Simulation summary

- (110) superlattice composed of the perovskites SrTiO3 and BaZrO3, 1 and 1 cation planes in turn, stress-free, space group Fmm2, pseudocubic axes a ≤ b: DFT (PBEsol) (remark: not checked against measurements) unit cell parameter a 4.020 Å, cell length b 4.020 Å, lattice constant c 4.129 Å, unit-cell volume per formula unit (V/Z) 66.74 Å^3, average bond angle at the anions bridging octahedra 168.4 °, largest departure of a unit-cell angle from 90° 0.1 °
- B3 AlAs, Zr at the Al position: DD-RSH-CAM (remark: this method missed its lab check on levels) E_ZPL (hole capture, initial charge 0) 1.60 eV, d_FC (hole capture, initial charge state 0) 0.13 eV, mean phonon energy E_ph for capture of a hole by the 0 charge state 43 meV, lower-bound estimate of the Huang–Rhys parameter S for hole trapping in charge state 0 3.0, classical NMP hole-capture barrier (initial charge state 0) 4.14 eV, PL peak position for radiative hole capture by the 0 charge state 1.47 eV
- a-In2O3, O atom (bonded to 4 In; 3.43 Å from the defect) at interstitial H (charge -1; as a hydroxyl; nearest metals In at 2.7 Å, In at 2.7 Å, In at 2.8 Å, In at 3.0 Å and In at 3.1 Å): LAK on r2SCAN geometries (remark: such values missed their lab check; a learned potential made the glass; it may ionize in a larger cell; metals trap two of the electrons, and in HSE06 such forms are almost never as stable as charge +1) ¹⁷O quadrupole coupling constant (C_Q) 1.63 MHz
- interstitial H near the interface of amorphous Al2O3 on amorphous InGa3Zn2O8, 0.6 Å into the amorphous InGa3Zn2O8 from interface 1, bonded to 1 O at charge +1, bonded to 1 Ga + 1 Zn at charge -1, Fermi level at the VBM of amorphous InGa3Zn2O8, against H2 molecules: DFT (r2SCAN) (remark: one site in one model; its depth differs with its charge; not checked against measurements) formation energy of the -1 charge state 2.99 eV
- 4H-SiC (P63mc), vacancy on the C sublattice, 4H polytype, charge -1, spin 1/2, on the quasi-cubic site of C, about Cs symmetry, nucleus: C with 4 Si at 1.87 to 1.93 Å, 1.93 Å from the atom with the most spin, mean of 2 alike: DD-PBE0 on HSE06 geometries A_iso(¹³C) 39.1 MHz, anisotropic ¹³C HFC A_aniso (A∥ = A_iso + 2A_aniso) 4.94 MHz, integrated spin magnetization in the atom's Voronoi volume 0.057 electrons
- amorphous phase of In-Ga-Zn-O with 1:3:6 cation stoichiometry, O atom (neighbours Zn at 1.86 Å (which has 3 O), Zn at 1.88 Å (3 O), Zn at 1.97 Å (4 O); 2.98 Å from the defect) at an O vacancy (charge +1; the missing O was bonded to 4 Zn; nearest metals Zn at 1.9 Å, Zn at 2.0 Å, Zn at 2.3 Å, Zn at 2.5 Å and Zn at 2.6 Å): LAK on r2SCAN geometries (remark: a learned potential made the glass; it may ionize in a larger cell; this form is never the stable one in HSE06) integrated s spin density within the atom's PAW sphere 0.006 electrons, p-projected spin density integrated over the atomic PAW sphere 0.033 electrons
- amorphous InGaZnO4 of low density (5.53 g/cm³), Zn atom (neighbours O at 1.94, 1.98, 2.00, 2.20 and 2.27 Å; H at 1.79 Å; nearest metal Ga at 2.88 Å; 1.79 Å from the defect) at interstitial H (charge 0; as H on metal; nearest metals Zn at 1.8 Å, Zn at 1.8 Å, Zn at 2.8 Å, Ga at 3.1 Å and Ga at 3.1 Å): DFT (r2SCAN) (remark: a learned potential made the glass; the structure isn't a minimum in HSE06; the isotropic part lacks core polarization; this form is never the stable one in HSE06) A_iso(⁶⁷Zn) -56.3 MHz, principal value of A(⁶⁷Zn) with the smallest magnitude -42.2 MHz, ⁶⁷Zn hyperfine coupling A_yy (intermediate-magnitude principal value) -50.1 MHz, zinc-67 principal hyperfine parameter A of largest magnitude -76.7 MHz
- unmodified molybdenum (110), ordered monolayer of the alkyne C8H6 (R-C≡CH → RCC* + ½ H2, R = phenyl), coverage 4.09 molecules nm⁻², 2 per surface cell: rev-vdW-DF2 (remark: this kind of calculation missed its lab check) film thickness from the topmost atom of the uncoated substrate to the topmost atom of the monolayer, ignoring hydrogen 5.7 Å
- clean NiSi(010) slab (Miller indices referred to the Pnma cell with b shortest), surface Si atom (bonded to 4 Ni and Si, and to O of the adsorbate; 0.1 Å above the adsorbate-free surface's top heavy atom) beside intact adsorbed SiMe3(OMe), adsorbed at a surface density of 0.89 × 10¹⁴ per cm²: r2SCAN+rVV10 (remark: the thin slab distorts; the surface is metastable, as it has a lower form) Si-Ni bond length (min) 2.23 Å, max. Si-Ni bond distance 2.41 Å, r(Si-Si) 2.47 Å, r(Si_surf–O_ads) 1.89 Å
- Cr(CO)6-adsorbed α-quartz SiO2 (0001) surface, 9.7 geminal silanol groups/nm², intact molecule, surface coverage 0.70 nm^-2: rev-vdW-DF2//r2SCAN+rVV10 (remark: the same calculation in r2SCAN+rVV10 missed its lab check) adsorption energy, negative when adsorption is favourable -0.42 eV
- wurtzite AlN co-doped with Zn (25% of cation sites) and Sn (25% of cation sites), fully relaxed, single Al24Zn12Sn12N48 SQS, single domain: DFT (PBEsol) (remark: the same calculation in r2SCAN+rVV10 missed its lab check; the gap is narrow, which makes responses unsure) d33 piezoelectric coefficient 6.3 pm/V, d31 piezoelectric coefficient -2.9 pm/V, d15 piezoelectric coefficient -5.3 pm/V, effective d33,f of a film clamped by its substrate, along c 4.44 pm/V
- Si nitride Si-N scission by HF (Si(NH2)2(OH)-NH2 cluster, aqueous phase), with 3 extra explicit water molecules and 1 M etchant, via an associative route: B3LYP-D4/C-PCM (remark: this method missed its lab check; ωB97M-V's Si-N barriers are far below those from measured etch rates) ΔG(lower → upper point) at T = 25 °C using the barrier-determining pair from ωB97M-V 34.4 kJ mol⁻¹